Computed values

## underdense amorphous InGaZnO4 of density 4.75 g/cm³, Zn atom (bonded to 4 O; 2.88 Å from the defect) at an O vacancy (charge +2; the missing O was bonded to 1 In, 1 Ga and 1 Zn; nearest metals In at 2.3 Å, Zn at 2.4 Å, Ga at 2.7 Å, Zn at 2.9 Å and Zn at 3.5 Å)
r²SCAN results
remark: not checked against measurements; a learned potential made the glass; includes a lasting rearrangement of the glass; without the cell's charged background, about 0.2 eV higher per unit of positive charge; with the core hole its sign may differ
initial-state Zn 1s binding-energy shift (relative to its element's mean in the defect-free film): 0.34 eV
initial-state Zn 1s binding-energy shift (relative to the same atom without the defect): 0.30 eV